Computed values

TiNiCuAl (F-43m) | optB86b-vdW | DOS near EF (about ±0.2 eV) 0.519 states/eV per atom | average Fermi velocity 3.127 10⁵ m/s | VRH shear modulus G 64.05 GPa | Hill Young's modulus EH 169.0 GPa | elastic stiffness coefficient c11 198.6 GPa | elastic stiffness coefficient c12 135.1 GPa
NbV2C (Cmcm) | DFT (PBEsol) | DOS near EF (about ±0.2 eV) 0.516 states/eV per atom
Cu2CdSnSTe3 (Cm), at 0.5 GPa | DFT (LDA) | DOS near EF (about ±0.2 eV) 0.070 states/eV per atom
AuZnGa (P-62m) | LAK | DOS near EF (about ±0.2 eV) 0.280 states/eV per atom
Nb2Pt (I4/mcm), -1.6% biaxial strain in the (001) plane | hybrid DFT (HSE06) | DOS near EF (about ±0.2 eV) 0.676 states/eV per atom | strain energy 14.04 meV atom⁻¹ | half-trace of the in-plane stress tensor (compression negative) -8.119 GPa
CuSiP2 (I-42d) | vdW-DF2 | DOS near EF (about ±0.2 eV) 0.611 states/eV per atom
Y2Ir2In (Immm), +3% biaxial strain in the (100) plane, other dimensions held | DFT (PBEsol) | DOS near EF (about ±0.2 eV) 0.716 states/eV per atom | strain energy 29.11 meV atom⁻¹ | half-trace of the in-plane stress tensor (compression negative) 6.801 GPa
Pd2SSe (P-4m2) | DFT (LDA) | DOS near EF (about ±0.2 eV) 0.291 states/eV per atom | average Fermi velocity 2.171 10⁵ m/s | VRH shear modulus G 16.78 GPa | Hill Young's modulus EH 47.93 GPa | elastic stiffness coefficient c11 142.1 GPa | elastic stiffness coefficient c12 61.09 GPa
rocksalt InSe, +1.5% biaxial strain in the (001) plane | vdW-DF3-opt2 | DOS near EF (about ±0.2 eV) 0.493 states/eV per atom | average Fermi velocity 8.213 10⁵ m/s
Pb2C (I-4m2) | OFR2 | DOS near EF (about ±0.2 eV) 0.506 states/eV per atom
VGeP (I4mm) | hybrid DFT (HSE06) | DOS near EF (about ±0.2 eV) 0.135 states/eV per atom | VRH shear modulus G 148.8 GPa | Hill Young's modulus EH 339.9 GPa | elastic stiffness coefficient c11 363.7 GPa | elastic stiffness coefficient c12 78.57 GPa | elastic stiffness coefficient c13 77.46 GPa
YZrN2 (R-3m) | DFT (r2SCAN) | DOS near EF (about ±0.2 eV) 0.233 states/eV per atom | average Fermi velocity 8.392 10⁵ m/s | intraband plasma frequency ωp (isotropic average) 6.152 eV | ωp (basal plane) 6.056 eV | intraband plasma frequency ωp (E ∥ c) 6.341 eV | orientationally averaged ρλ figure of merit 11.93 10⁻¹⁶ Ω m²
RhIn6 (P4/mmm) | DFT (r2SCAN) | DOS near EF (about ±0.2 eV) 0.443 states/eV per atom
Ti2GaO (R3m) | DFT (PBEsol) | DOS near EF (about ±0.2 eV) 0.642 states/eV per atom | average Fermi velocity 2.147 10⁵ m/s
Ti3MoC2N2 (Cmmm) | AM05 | DOS near EF (about ±0.2 eV) 0.342 states/eV per atom
Ta2Al (Cmcm) | r²SCAN+D3(BJ) | DOS near EF (about ±0.2 eV) 0.593 states/eV per atom
SrRuO3 (I4/mcm) | WC | DOS near EF (about ±0.2 eV) 0.527 states/eV per atom | spin polarisation in the vicinity of the Fermi level -14.87 % | max. atomic spin moment ms 1.032 μB [experiment: SrRuO3 (perovskite, Pnma): ordered moment = 1.4 μB (for Ru, neutron diffraction)]
Ni2Al (P-62m) | hybrid DFT (HSE06) | DOS near EF (about ±0.2 eV) 0.408 states/eV per atom
TaIrAu (Imm2) | optB86b-vdW | DOS near EF (about ±0.2 eV) 0.502 states/eV per atom | average Fermi velocity 4.683 10⁵ m/s
MnRh2Al3 (P4/mmm) | DFT (PBEsol) | DOS near EF (about ±0.2 eV) 0.478 states/eV per atom | spin polarisation in the vicinity of the Fermi level -63.20 % | VRH shear modulus G 101.8 GPa | Hill Young's modulus EH 258.1 GPa | elastic stiffness coefficient c11 316.9 GPa | elastic stiffness coefficient c12 141.0 GPa
Hf2InN (P6_3/mmc) | hybrid DFT (HSE06) | DOS near EF (about ±0.2 eV) 0.302 states/eV per atom | VRH shear modulus G 103.5 GPa | Hill Young's modulus EH 254.0 GPa | elastic stiffness coefficient c11 302.0 GPa | elastic stiffness coefficient c12 74.30 GPa | elastic stiffness coefficient c13 98.09 GPa
AgSbSe (Pmn2_1) | rev-vdW-DF2 | DOS near EF (about ±0.2 eV) 0.347 states/eV per atom
V3Cu2 (I4/mmm), at 9 GPa | vdW-DF3-opt1 | DOS near EF (about ±0.2 eV) 0.703 states/eV per atom
ScPd2Ga (P6_3/mmc) | DFT (LDA) | DOS near EF (about ±0.2 eV) 0.618 states/eV per atom
NiSe2 (P-3m1), +1.2% biaxial strain in the (0001) plane | HISS+SOC | DOS near EF (about ±0.2 eV) 0.344 states/eV per atom | average Fermi velocity 5.127 10⁵ m/s
TiV2Mn3 (P4/mmm), on the lattice of TiNb2Mn3 | DFT (r2SCAN) (remark: doubtful) | DOS near EF (about ±0.2 eV) 0.717 states/eV per atom | spin polarisation in the vicinity of the Fermi level -14.50 % | max. atomic spin moment ms 2.940 μB
SrFeCoSi2 (I-4m2) | DFT (PBEsol) | DOS near EF (about ±0.2 eV) 0.612 states/eV per atom | VRH shear modulus G 70.01 GPa | Hill Young's modulus EH 165.4 GPa | elastic stiffness coefficient c11 216.7 GPa | elastic stiffness coefficient c12 66.17 GPa | elastic stiffness coefficient c13 48.17 GPa
W2TaVC4 (R-3m) | SG4 | DOS near EF (about ±0.2 eV) 0.464 states/eV per atom
Ni2Ga2Sn (P-3m1) | hybrid DFT (HSE06) | DOS near EF (about ±0.2 eV) 0.198 states/eV per atom
Hf2CuB2 (Cmmm) | DFT (r2SCAN) | DOS near EF (about ±0.2 eV) 0.353 states/eV per atom | intraband plasma frequency ωp (isotropic average) 4.576 eV | orientationally averaged ρλ figure of merit 13.25 10⁻¹⁶ Ω m²
SrLaAg2Si2 (P-3m1) | HISS+SOC | DOS near EF (about ±0.2 eV) 0.316 states/eV per atom
1T-PtSe2 (P-3m1), +1.5% uniaxial strain along [11-20], other dimensions held | LAK | DOS near EF (about ±0.2 eV) 0.082 states/eV per atom